First-principles data

1. BCl3 on Si(100)-(2×1) with each dimer atom capped by a single Br, coverage 0.85 per nm², intact: RPBE-D3//r²SCAN+rVV10 (remark: not checked against measurements) energy of adsorption, negative when adsorption is favorable -0.24 eV
2. Cu(hfac)(vtms) adsorbed on Al/Cu-terminated θ-CuAl2(101), hfac: hexafluoroacetylacetonate, vtms: vinyltrimethylsilane, SiC5H12: RPBE//rev-vdW-DF2 (remark: the same calculation in rev-vdW-DF2 missed its lab check; some starts fell apart, so it may be short-lived) Ead (negative = bound) -0.21 eV, formation energy with respect to solid Cu and gas-phase CH4, SiH4, H2O, HF and H2 14.92 eV
3. NO adsorbed on fluorinated β-Ga2O3(010), with 2.9 terminal F and 8.7 bridging F per nm², coverage 0.73 per nm², intact: HSE06-D3//r²SCAN+rVV10 (remark: not checked against measurements; the surface is metastable, as it has a lower form) energy of adsorption, negative when adsorption is favorable -0.56 eV
4. CH3CH(CH3)OH on F/Rh(111) at an F precoverage of 9.9 atoms/nm², 1.01 nm² cell: RPBE//rev-vdW-DF2 (remark: the same calculation in rev-vdW-DF2 missed its lab check on clean surfaces) Ead (negative = bound) -0.23 eV, coverage-induced change in adsorption energy from the clean surface (positive if weaker) -0.29 eV
5. Co(CO)3(NO) adsorbed on Al/Co-terminated CoAl(110) precovered with 14.3 Al per nm², 0.91 nm² cell: RPBE//rev-vdW-DF2 (remark: the same calculation in rev-vdW-DF2 missed its lab check on clean surfaces; the surface itself rearranges; the layer rearranges into a lower form than its reference; an adsorbed state may be short-lived) Ead (negative = bound) -1.43 eV, coverage-induced change in adsorption energy from the clean surface (positive if weaker) -0.33 eV
6. acetylacetone (enol) adsorbed on fluorinated anatase TiO2(001), with 4.7 terminal F per nm², coverage 0.78 per nm², intact: RPBE-D3//r²SCAN+rVV10 (remark: not checked against measurements; the real surface's reconstruction is left out) energy of adsorption, negative when adsorption is favorable -0.82 eV
7. O3 adsorbed on bare amorphous HfO2, coverage 0.84 per nm², intact: ωB97M-V//r²SCAN+rVV10 (remark: not checked against measurements; one small patch, and a learned potential made the glass) energy of adsorption, negative when adsorption is favorable -1.27 eV
8. N2H4 on CH2CHCH2-precovered Ru(0001) (2.9 CH2CHCH2/nm²), 1.02 nm² cell: RPBE//rev-vdW-DF2 (remark: the same calculation in rev-vdW-DF2 missed its lab check on clean surfaces) Ead (negative = bound) 0.00 eV, coverage-induced change in adsorption energy from the clean surface (positive if weaker) 0.79 eV
9. IrF6 adsorbed on Al/Ir-terminated IrAl(110) precovered with 3.9 C2H5 per nm², 1.02 nm² cell: rev-vdW-DF2 (remark: this method missed its lab check on clean surfaces) Ead (negative = bound) -4.78 eV
10. pyridine adsorbed on fluorinated α-Al2O3(1-102), with 8.2 terminal F and 8.2 bridging F per nm², coverage 0.82 per nm², intact: RPBE-D3//r²SCAN+rVV10 (remark: not checked against measurements; the surface is metastable, as it has a lower form; a bond of the surface opens) energy of adsorption, negative when adsorption is favorable -2.25 eV
11. SiMe3(NMe2) adsorbed on bare β-Si3N4(10-10), coverage 0.76 per nm², intact: HSE06-D3//r²SCAN+rVV10 (remark: not checked against measurements; a bond of the surface opens) energy of adsorption, negative when adsorption is favorable -3.27 eV
12. Zn(C2H5)2 adsorbed on a (111) iridium surface already carrying 3.1 acetylacetonate groups per square nanometer, 1.61 nm² cell, acac: acetylacetonate: RPBE//rev-vdW-DF2 (remark: the same calculation in rev-vdW-DF2 missed its lab check on clean surfaces; it may split as it lands; the layer has a lower arrangement that the search missed; the search may have missed a lower arrangement of the layer) Ead (negative = bound) 0.23 eV
13. Ru(EtCp)2 adsorbed on bare cubic TaN(100), distorted, coverage 0.65 per nm², intact: r²SCAN+rVV10 (remark: this method missed its lab check; a lower magnetic state wasn't used; partly dissociated, with a bond stretched by over 18%; the thin slab distorts; the surface is metastable, as it has a lower form; a bond of the surface opens) energy of adsorption, negative when adsorption is favorable -1.35 eV
14. AlEt3 adsorbed on bare wurtzite ZnO(10-10), coverage 0.75 per nm², intact: ωB97M-V//r²SCAN+rVV10 (remark: not checked against measurements; counts from the monomer, though the vapour can be largely dimers) energy of adsorption, negative when adsorption is favorable -2.93 eV
15. NiCl2 adsorbed on Al/Ni-terminated NiAl(110) precovered with 12.8 H per nm², 0.94 nm² cell: r²SCAN+rVV10//rev-vdW-DF2 (remark: the same calculation in rev-vdW-DF2 missed its lab check on clean surfaces; the layer rearranges into a higher form than its reference, and a lower one may exist) Ead (negative = bound) -2.75 eV, coverage-induced change in adsorption energy from the clean surface (positive if weaker) 0.01 eV
16. Sn(NMe2)4 adsorbed on Ge(100)-(2×1), with one H on each dimer atom, coverage 0.78 per nm², intact: HSE06-D3//r²SCAN+rVV10 (remark: not checked against measurements; at best metastable, as a reacted form is lower in r2SCAN+rVV10) energy of adsorption, negative when adsorption is favorable -0.88 eV